InCr<sub>5</sub>Se<sub>8</sub> (Cm), (40-1) surface, terminated by 2 Se, with Cr and CrSe beneath, from the bulk band edges
functional: r2SCAN meta-GGA
electron affinity χ: 4.99 eV

Ba2ZnN2 (I4/mmm), La on Ba's site
functional: HSE06 hybrid DFT
remark: further charges may be stable
(+1/0) level relative to the valence band maximum: 1.26 eV
donor ionization energy (+1/0): 0.01 eV